Calculated properties

Crystal	Space group	Theory	Result
In2AlN3	P63mc	DFT (r2SCAN)	V/N 13.8 Å³ per atom
HfCl$_2$	Pnma	r2SCAN+D3	E$_{form}$ -1.80 eV/atom